Calculated properties

| Formula | Symmetry | System | Theory | Result |
|---|---|---|---|---|
| In3Sb3SeS2Te6 | - | 2D form | PBEsol | mean distance to the nearest neighbour 2.832 Å; height between the outermost atoms 6.914 Å; lattice constant a 7.168 Å; mean distance from Se to its 3 nearest neighbours 2.811 Å; mean distance from S to its 3 nearest neighbours 2.684 Å |
| Sn2CGe | P-4m2, #115 | - | PBE+D3 | density of states within about 0.4 eV of the Fermi level 0.186 states/eV per atom |